DFT results

monoclinic Tl2CuCdScTe4 [Cm]
functional: r2SCAN
highest principal lattice thermal conductivity (LTC) at room temperature from an r2SCAN phonon BTE calculation: 0.52 W/(m·K)
isotopically pure average lattice thermal conductivity at room temperature (r2SCAN, BTE): 0.33 W/(m·K)
τ_4ph⁻¹/τ_tot⁻¹ for heat-carrying modes (r2SCAN-BTE, T = 300 K): 23.4 %
MFP below which phonons contribute 50% of κ_lat at room temperature (r²SCAN, BTE): 6.4 nm
r2SCAN phonon thermal conductivity in the a direction at room temperature from Boltzmann transport theory: 0.27 W/(m·K)
lattice contribution to the thermal conductivity along b at room temperature (Boltzmann transport, r2SCAN meta-GGA): 0.52 W/(m·K)

MgAl2SiAs4 [I-42m], temperature: 300
functional: r2SCAN
highest principal lattice thermal conductivity (LTC) at room temperature from an r2SCAN phonon BTE calculation: 37.26 W/(m·K)
isotopically pure average lattice thermal conductivity at room temperature (r2SCAN, BTE): 37.14 W/(m·K)
τ_4ph⁻¹/τ_tot⁻¹ for heat-carrying modes (r2SCAN-BTE, T = 300 K): 11.0 %
MFP below which phonons contribute 50% of κ_lat at room temperature (r²SCAN, BTE): 356.7 nm
r2SCAN phonon thermal conductivity in the a direction at room temperature from Boltzmann transport theory: 36.66 W/(m·K)
lattice contribution to the thermal conductivity along b at room temperature (Boltzmann transport, r2SCAN meta-GGA): 36.66 W/(m·K)

trigonal MgCdS2 [P3m1], temperature: 300
functional: r2SCAN+rVV10
highest principal lattice thermal conductivity (LTC) at room temperature from an r2SCAN phonon BTE calculation: 10.74 W/(m·K)
isotopically pure average lattice thermal conductivity at room temperature (r2SCAN, BTE): 8.38 W/(m·K)
τ_4ph⁻¹/τ_tot⁻¹ for heat-carrying modes (r2SCAN-BTE, T = 300 K): 20.2 %
MFP below which phonons contribute 50% of κ_lat at room temperature (r²SCAN, BTE): 34.8 nm
r2SCAN phonon thermal conductivity in the a direction at room temperature from Boltzmann transport theory: 10.74 W/(m·K)
lattice contribution to the thermal conductivity along b at room temperature (Boltzmann transport, r2SCAN meta-GGA): 10.74 W/(m·K)

monoclinic CsInAs4 [C2], temperature: 300
functional: r2SCAN+rVV10
highest principal lattice thermal conductivity (LTC) at room temperature from an r2SCAN phonon BTE calculation: 2.09 W/(m·K)
isotopically pure average lattice thermal conductivity at room temperature (r2SCAN, BTE): 1.36 W/(m·K)
τ_4ph⁻¹/τ_tot⁻¹ for heat-carrying modes (r2SCAN-BTE, T = 300 K): 13.2 %
MFP below which phonons contribute 50% of κ_lat at room temperature (r²SCAN, BTE): 12.7 nm
r2SCAN phonon thermal conductivity in the a direction at room temperature from Boltzmann transport theory: 2.08 W/(m·K)
lattice contribution to the thermal conductivity along b at room temperature (Boltzmann transport, r2SCAN meta-GGA): 1.44 W/(m·K)

monoclinic YPO4 (yttrium phosphate) [P21/c]
functional: r2SCAN
highest principal lattice thermal conductivity (LTC) at room temperature from an r2SCAN phonon BTE calculation: 3.94 W/(m·K)

orthorhombic Ga2Te5 (digallium pentatelluride) [Pnnm]
functional: r2SCAN+rVV10
highest principal lattice thermal conductivity (LTC) at room temperature from an r2SCAN phonon BTE calculation: 4.91 W/(m·K)

ZnBeTeSe [R3m], temperature: 300
functional: r2SCAN+rVV10
highest principal lattice thermal conductivity (LTC) at room temperature from an r2SCAN phonon BTE calculation: 23.27 W/(m·K)
isotopically pure average lattice thermal conductivity at room temperature (r2SCAN, BTE): 23.97 W/(m·K)
τ_4ph⁻¹/τ_tot⁻¹ for heat-carrying modes (r2SCAN-BTE, T = 300 K): 11.3 %
MFP below which phonons contribute 50% of κ_lat at room temperature (r²SCAN, BTE): 125.4 nm
r2SCAN phonon thermal conductivity in the a direction at room temperature from Boltzmann transport theory: 23.27 W/(m·K)
lattice contribution to the thermal conductivity along b at room temperature (Boltzmann transport, r2SCAN meta-GGA): 23.27 W/(m·K)

HgIn2Te4 [P-42m], temperature: 300
functional: r2SCAN+rVV10
highest principal lattice thermal conductivity (LTC) at room temperature from an r2SCAN phonon BTE calculation: 1.88 W/(m·K)
isotopically pure average lattice thermal conductivity at room temperature (r2SCAN, BTE): 1.74 W/(m·K)
τ_4ph⁻¹/τ_tot⁻¹ for heat-carrying modes (r2SCAN-BTE, T = 300 K): 22.5 %
MFP below which phonons contribute 50% of κ_lat at room temperature (r²SCAN, BTE): 28.0 nm
r2SCAN phonon thermal conductivity in the a direction at room temperature from Boltzmann transport theory: 1.88 W/(m·K)
lattice contribution to the thermal conductivity along b at room temperature (Boltzmann transport, r2SCAN meta-GGA): 1.88 W/(m·K)

CdAs2 [I4122]
functional: r2SCAN+rVV10
highest principal lattice thermal conductivity (LTC) at room temperature from an r2SCAN phonon BTE calculation: 5.51 W/(m·K)

tetragonal Mg2HgCdS4 [I-42m], temperature: 300
functional: r2SCAN
highest principal lattice thermal conductivity (LTC) at room temperature from an r2SCAN phonon BTE calculation: 4.75 W/(m·K)
isotopically pure average lattice thermal conductivity at room temperature (r2SCAN, BTE): 3.92 W/(m·K)
τ_4ph⁻¹/τ_tot⁻¹ for heat-carrying modes (r2SCAN-BTE, T = 300 K): 21.8 %
MFP below which phonons contribute 50% of κ_lat at room temperature (r²SCAN, BTE): 17.3 nm
r2SCAN phonon thermal conductivity in the a direction at room temperature from Boltzmann transport theory: 4.75 W/(m·K)
lattice contribution to the thermal conductivity along b at room temperature (Boltzmann transport, r2SCAN meta-GGA): 4.75 W/(m·K)

MgZnO2 [Pna21]
functional: r2SCAN
highest principal lattice thermal conductivity (LTC) at room temperature from an r2SCAN phonon BTE calculation: 28.24 W/(m·K)

Zn3CoS4 [P-43m], temperature: 300
functional: r2SCAN+rVV10
remark: without scattering by spins
highest principal lattice thermal conductivity (LTC) at room temperature from an r2SCAN phonon BTE calculation: 40.75 W/(m·K)
isotopically pure average lattice thermal conductivity at room temperature (r2SCAN, BTE): 45.25 W/(m·K)
r2SCAN phonon thermal conductivity in the a direction at room temperature from Boltzmann transport theory: 40.75 W/(m·K)
lattice contribution to the thermal conductivity along b at room temperature (Boltzmann transport, r2SCAN meta-GGA): 40.75 W/(m·K)
κ_L along c at room temperature (r2SCAN-BTE): 40.75 W/(m·K)